According to scalar-relativistic MP2, the S–Ba pair (neutral atoms, isolated) (lowest electronic state found, head-on collision, by centre-of-mass energy) (remark: not checked against measurements) has a distance of closest approach (at 1 eV) of 1.913 Å, a distance of closest approach (at 3 eV) of 1.840 Å, a distance of closest approach (at 10 eV) of 1.670 Å, a distance of closest approach (at 30 eV) of 1.434 Å, a distance of closest approach (at 100 eV) of 1.141 Å and a distance of closest approach (at 300 eV) of 0.848 Å.
According to scalar-relativistic PBE0, the V–Se pair (neutral atoms, isolated) (lowest electronic state found, head-on collision, by centre-of-mass energy) (remark: not checked against measurements) has a distance of closest approach (at 1000 eV) of 0.543 Å and a distance of closest approach (at 3000 eV) of 0.3809 Å.
At the scalar-relativistic r²SCAN level, an isolated pair of neutral Mg and Tl atoms (lowest electronic state found, head-on collision, by centre-of-mass energy) (remark: not checked against measurements; lacks spin-orbit coupling, which matters here) shows a distance of closest approach (at 1 eV) of 2.196 Å, a distance of closest approach (at 3 eV) of 1.972 Å, a distance of closest approach (at 10 eV) of 1.647 Å, a distance of closest approach (at 30 eV) of 1.348 Å, a distance of closest approach (at 100 eV) of 1.055 Å and a distance of closest approach (at 300 eV) of 0.805 Å.
At the scalar-relativistic CCSD(T) level, an isolated pair of neutral Xe and Re atoms (lowest electronic state found, head-on collision, by centre-of-mass energy) (remark: not checked against measurements; lacks spin-orbit coupling, which matters here) shows a distance of closest approach (at 1 eV) of 2.687 Å, a distance of closest approach (at 3 eV) of 2.277 Å, a distance of closest approach (at 10 eV) of 1.909 Å, a distance of closest approach (at 30 eV) of 1.606 Å and a distance of closest approach (at 100 eV) of 1.295 Å.
According to scalar-relativistic r²SCAN, the Ru–Rh pair (neutral atoms, isolated) (lowest electronic state found, head-on collision, by centre-of-mass energy) (remark: not checked against measurements) has a distance of closest approach (at 1 eV) of 1.736 Å, a distance of closest approach (at 3 eV) of 1.668 Å, a distance of closest approach (at 10 eV) of 1.526 Å, a distance of closest approach (at 30 eV) of 1.346 Å, a distance of closest approach (at 100 eV) of 1.122 Å and a distance of closest approach (at 300 eV) of 0.910 Å.
According to scalar-relativistic Hartree-Fock, the Ne–Co pair (neutral atoms, isolated) (lowest electronic state found, head-on collision, by centre-of-mass energy) (remark: not checked against measurements) has a distance of closest approach (at 1000 eV) of 0.4061 Å and a distance of closest approach (at 3000 eV) of 0.2614 Å.
At the scalar-relativistic PBE0 level, the Fe–La pair (neutral atoms, isolated) (lowest electronic state found, head-on collision, by centre-of-mass energy) (remark: not checked against measurements) shows a distance of closest approach (at 1 eV) of 1.669 Å, a distance of closest approach (at 3 eV) of 1.588 Å, a distance of closest approach (at 10 eV) of 1.451 Å, a distance of closest approach (at 30 eV) of 1.276 Å, a distance of closest approach (at 100 eV) of 1.054 Å and a distance of closest approach (at 300 eV) of 0.848 Å.
According to scalar-relativistic r²SCAN, the K–Ti pair (neutral atoms, isolated) (lowest electronic state found, head-on collision, by centre-of-mass energy) (remark: not checked against measurements; r2SCAN's free Ti atom has a configuration that isn't the lowest in CCSD(T)) has a distance of closest approach (at 1 eV) of 2.141 Å, a distance of closest approach (at 3 eV) of 1.860 Å, a distance of closest approach (at 10 eV) of 1.554 Å, a distance of closest approach (at 30 eV) of 1.269 Å, a distance of closest approach (at 100 eV) of 0.951 Å and a distance of closest approach (at 300 eV) of 0.715 Å.
At the scalar-relativistic CCSD(T) level, the O–Pd pair (neutral atoms, isolated) (lowest electronic state found, head-on collision, by centre-of-mass energy) (remark: not checked against measurements) shows a distance of closest approach (at 1 eV) of 1.430 Å, a distance of closest approach (at 3 eV) of 1.366 Å, a distance of closest approach (at 10 eV) of 1.238 Å, a distance of closest approach (at 30 eV) of 1.065 Å, a distance of closest approach (at 100 eV) of 0.842 Å and a distance of closest approach (at 300 eV) of 0.647 Å.
According to scalar-relativistic LDA, the N–Sr pair (neutral atoms, isolated) (lowest electronic state found, head-on collision, by centre-of-mass energy) (remark: not checked against measurements) has a distance of closest approach (at 1 eV) of 1.486 Å, a distance of closest approach (at 3 eV) of 1.403 Å, a distance of closest approach (at 10 eV) of 1.240 Å, a distance of closest approach (at 30 eV) of 1.051 Å, a distance of closest approach (at 100 eV) of 0.832 Å and a distance of closest approach (at 300 eV) of 0.622 Å.
At the scalar-relativistic CCSD(T) level, the Sr–Sb pair (neutral atoms, isolated) (lowest electronic state found, head-on collision, by centre-of-mass energy) (remark: not checked against measurements) shows a distance of closest approach (at 1 eV) of 2.422 Å, a distance of closest approach (at 3 eV) of 2.195 Å, a distance of closest approach (at 10 eV) of 1.881 Å, a distance of closest approach (at 30 eV) of 1.568 Å, a distance of closest approach (at 100 eV) of 1.235 Å and a distance of closest approach (at 300 eV) of 0.950 Å.
According to scalar-relativistic MP2, the Cr–Sn pair (neutral atoms, isolated) (lowest electronic state found, head-on collision, by centre-of-mass energy) (remark: not checked against measurements) has a distance of closest approach (at 1000 eV) of 0.610 Å and a distance of closest approach (at 3000 eV) of 0.4302 Å.
At the scalar-relativistic Hartree-Fock level, the Zr–Bi pair (neutral atoms, isolated) (lowest electronic state found, head-on collision, by centre-of-mass energy) (remark: not checked against measurements; lacks spin-orbit coupling, which matters here) shows a distance of closest approach (at 3 eV) of 2.201 Å, a distance of closest approach (at 10 eV) of 1.912 Å, a distance of closest approach (at 30 eV) of 1.622 Å, a distance of closest approach (at 100 eV) of 1.287 Å and a distance of closest approach (at 300 eV) of 1.004 Å.
According to scalar-relativistic r²SCAN, an isolated pair of neutral Ne and Bi atoms (lowest electronic state found, head-on collision, by centre-of-mass energy) (remark: not checked against measurements) has a distance of closest approach (at 300 eV) of 0.776 Å, a distance of closest approach (at 1000 eV) of 0.543 Å and a distance of closest approach (at 3000 eV) of 0.3709 Å.
According to scalar-relativistic r²SCAN, an isolated pair of neutral Rh and Tl atoms (lowest electronic state found, head-on collision, by centre-of-mass energy) (remark: not checked against measurements) has a distance of closest approach (at 300 eV) of 0.998 Å, a distance of closest approach (at 1000 eV) of 0.750 Å and a distance of closest approach (at 3000 eV) of 0.551 Å.
At the scalar-relativistic ωB97M-V level, the Te–Hg pair (neutral atoms, isolated) (lowest electronic state found, head-on collision, by centre-of-mass energy) (remark: not checked against measurements) shows a distance of closest approach (at 1 eV) of 2.200 Å, a distance of closest approach (at 3 eV) of 2.038 Å, a distance of closest approach (at 10 eV) of 1.807 Å, a distance of closest approach (at 30 eV) of 1.564 Å, a distance of closest approach (at 100 eV) of 1.285 Å and a distance of closest approach (at 300 eV) of 1.037 Å.
At the scalar-relativistic PBE0 level, the La–Hg pair (neutral atoms, isolated) (lowest electronic state found, head-on collision, by centre-of-mass energy) (remark: not checked against measurements) shows a distance of closest approach (at 1000 eV) of 0.784 Å and a distance of closest approach (at 3000 eV) of 0.577 Å.
At the scalar-relativistic r²SCAN level, the Be–Be pair (neutral atoms, isolated) (lowest electronic state found, head-on collision, by centre-of-mass energy) (remark: not checked against measurements) shows a distance of closest approach (at 1000 eV) of 0.1265 Å and a distance of closest approach (at 3000 eV) of 0.0567 Å.
According to scalar-relativistic LDA, the Ti–Hg pair (neutral atoms, isolated) (lowest electronic state found, head-on collision, by centre-of-mass energy) (remark: not checked against measurements) has a distance of closest approach (at 1000 eV) of 0.644 Å and a distance of closest approach (at 3000 eV) of 0.4587 Å.
According to scalar-relativistic Hartree-Fock, the Sc–Nb pair (neutral atoms, isolated) (lowest electronic state found, head-on collision, by centre-of-mass energy) (remark: not checked against measurements) has a distance of closest approach (at 3000 eV) of 0.3927 Å.
At the scalar-relativistic r²SCAN level, the Cs–Lu pair (neutral atoms, isolated) (lowest electronic state found, head-on collision, by centre-of-mass energy) (remark: not checked against measurements) shows a distance of closest approach (at 1 eV) of 2.551 Å, a distance of closest approach (at 3 eV) of 2.286 Å, a distance of closest approach (at 10 eV) of 1.942 Å, a distance of closest approach (at 30 eV) of 1.615 Å, a distance of closest approach (at 100 eV) of 1.280 Å and a distance of closest approach (at 300 eV) of 1.001 Å.
At the scalar-relativistic MP2 level, an isolated pair of neutral Ne and Mg atoms (lowest electronic state found, head-on collision, by centre-of-mass energy) (remark: not checked against measurements) shows a distance of closest approach (at 1000 eV) of 0.3267 Å and a distance of closest approach (at 3000 eV) of 0.1946 Å.
According to scalar-relativistic CCSD(T), the Be–Na pair (neutral atoms, isolated) (lowest electronic state found, head-on collision, by centre-of-mass energy) (remark: not checked against measurements) has a distance of closest approach (at 1000 eV) of 0.2092 Å and a distance of closest approach (at 3000 eV) of 0.1113 Å.
According to scalar-relativistic LDA, an isolated pair of neutral I and Lu atoms (lowest electronic state found, head-on collision, by centre-of-mass energy) (remark: not checked against measurements) has a distance of closest approach (at 1000 eV) of 0.738 Å and a distance of closest approach (at 3000 eV) of 0.545 Å.
According to scalar-relativistic Hartree-Fock, the Ti–Fe pair (neutral atoms, isolated) (lowest electronic state found, head-on collision, by centre-of-mass energy) (remark: not checked against measurements) has a distance of closest approach (at 10 eV) of 1.479 Å, a distance of closest approach (at 30 eV) of 1.147 Å, a distance of closest approach (at 100 eV) of 0.889 Å, a distance of closest approach (at 300 eV) of 0.691 Å, a distance of closest approach (at 1000 eV) of 0.508 Å and a distance of closest approach (at 3000 eV) of 0.3412 Å.
At the scalar-relativistic ωB97M-V level, an isolated pair of neutral Ar and Co atoms (lowest electronic state found, head-on collision, by centre-of-mass energy) (remark: not checked against measurements) shows a distance of closest approach (at 1000 eV) of 0.4888 Å and a distance of closest approach (at 3000 eV) of 0.327 Å.
At the scalar-relativistic ωB97M-V level, an isolated pair of neutral Rb and Sn atoms (lowest electronic state found, head-on collision, by centre-of-mass energy) (remark: not checked against measurements) shows a distance of closest approach (at 1000 eV) of 0.687 Å and a distance of closest approach (at 3000 eV) of 0.4824 Å.
At the scalar-relativistic Hartree-Fock level, the F–Kr pair (neutral atoms, isolated) (lowest electronic state found, head-on collision, by centre-of-mass energy) (remark: not checked against measurements) shows a distance of closest approach (at 1000 eV) of 0.4359 Å and a distance of closest approach (at 3000 eV) of 0.2843 Å.
At the scalar-relativistic r²SCAN level, the Cl–Cd pair (neutral atoms, isolated) (lowest electronic state found, head-on collision, by centre-of-mass energy) (remark: not checked against measurements) shows a distance of closest approach (at 1000 eV) of 0.572 Å and a distance of closest approach (at 3000 eV) of 0.3885 Å.
At the scalar-relativistic PBE0 level, the Mg–Sb pair (neutral atoms, isolated) (lowest electronic state found, head-on collision, by centre-of-mass energy) (remark: not checked against measurements) shows a distance of closest approach (at 1000 eV) of 0.527 Å.
According to scalar-relativistic Hartree-Fock, an isolated pair of neutral Fe and Hg atoms (lowest electronic state found, head-on collision, by centre-of-mass energy) (remark: not checked against measurements) has a distance of closest approach (at 1000 eV) of 0.656 Å and a distance of closest approach (at 3000 eV) of 0.477 Å.
According to scalar-relativistic PBE0, the Tc–Au pair (neutral atoms, isolated) (lowest electronic state found, head-on collision, by centre-of-mass energy) (remark: not checked against measurements) has a distance of closest approach (at 1000 eV) of 0.735 Å and a distance of closest approach (at 3000 eV) of 0.538 Å.